Simulation summary

compound  case  method  remark  ΔE relative to the polar Pca2_1 film [meV per formula unit]
HfO2 with the monoclinic P21/c structure and dual cation substitution by Y (6.25%) and Nb (6.25%)  film constrained in plane to the (001) net of the polar phase, biaxially strained by -2%, own lowest-energy orientation, alloy modeled by one Hf28Y2Nb2O64 SQS  r²SCAN  not checked against measurements  -43.9
polar Pca2₁ orthorhombic ZrO2  epitaxial constraint: polar phase (011), biaxial strain -1%, orientation chosen by lowest energy for this phase  r²SCAN+rVV10  not checked against measurements  0.0
tetragonal (P42/nmc) HfO2 with Ce on 12.5% of the cation sites  clamped to the polar phase's (111) plane at -2% biaxial strain, in its own lowest orientation, one quasi-random Hf28Ce4O64 cell  r²SCAN  the same calculation in r2SCAN+rVV10 missed its lab check; the tetragonal cell is distorted, and is tetragonal only on average  23.2
Y-substituted Pbca HfO2 (antipolar orthorhombic), Y/(all cations) = 6.25%, compensating O vacancy site fraction = 1.56%  film constrained in plane to the (111) net of the polar phase, biaxially strained by -2%, own lowest-energy orientation, alloy modeled by one Hf30Y2O63 SQS  r²SCAN+rVV10  not checked against measurements  -16.6
polar Pca2₁ Hf0.5Zr0.5O2 containing Sc on 12.5% of cation sites together with compensating O-site vacancies on 3.12% of O sites  film constrained in plane to the (001) net of the polar phase, biaxially strained by -2%, own lowest-energy orientation, alloy modeled by one Hf14Zr14Sc4O62 SQS  GGA-PBEsol  not checked against measurements; the polar phase is strongly distorted  -22.7
Nd-substituted Pbca ZrO2 (antipolar orthorhombic), Nd/(all cations) = 6.25%, compensating O vacancy site fraction = 1.56%  film constrained in plane to the (111) net of the polar phase, biaxially strained by +2%, own lowest-energy orientation, alloy modeled by one Zr30Nd2O63 SQS  r²SCAN+rVV10  not checked against measurements  -4.9